formula  space group  case  observed  functional  remark  result
Sn2S3Se  Cm  at 3 GPa  -  r2SCAN+D3(BJ)  -  a-axis lattice constant 23.66 Å; cell length b 3.662 Å; unit cell dimension c 6.336 Å; density 5.179 g/cm³; average distance from each atom to its closest neighbor 2.574 Å; d$_{min}$(Se–first shell) 2.660 Å
Rb8SnGeS8  F-43m  +1.5% uniaxial strain along [001]  -  DFT-PBEsol  -  density 3.207 g/cm³; average distance from each atom to its closest neighbor 2.756 Å; d$_{min}$(Sn–first shell) 2.406 Å; longest Sn–neighbour distance in the first coordination sphere 2.406 Å; average transverse strain -0.315 %
Rb2FBr  P4/mbm  +0.5% uniaxial strain along [100]  -  DFT-PBE  -  electron band mass 0.42 m_e
GaAl2As2Bi  P3m1  on the lattice of GaAl2As2Sb  -  DFT-r2SCAN  -  density of electronic states g(E) within roughly 0.2 eV on either side of the Fermi level 0.029 states/eV per atom; Voigt–Reuss–Hill shear modulus 36.26 GPa; Hill Young's modulus E$_{H}$ 92.59 GPa; elastic tensor component C$_{11}$ 122.3 GPa; elastic tensor component C$_{12}$ 44.46 GPa; elastic tensor component C$_{13}$ 37.19 GPa
GaTlTe$_{2}$  R$\bar{3}$m  -  -  DFT-PBEsol  -  ρ$_{0}$ × λ (∥ c) 19.52 10⁻¹⁶ Ω m²
AlInN$_{2}$  P3m1  -  Al0.5In0.5N (alloy, wurtzite, P63mc): optical gap 2.56 eV (film, sputtered on sapphire, degenerate n-type 10^20-10^21 cm-3, Burstein-Moss shifted)  DFT-r2SCAN  -  calculated minimum direct band gap 1.368 eV
LiO  P4$_{2}$/mmc  -  -  DFT-PBEsol  doubtful  average Fermi velocity 2.925 10⁵ m/s
Cu$_{4}$CoO$_{5}$  P3m1  -  -  DFT (LDA)  doubtful: it includes the strain energy of another functional's geometry  E$_{form}$ -0.73 eV/atom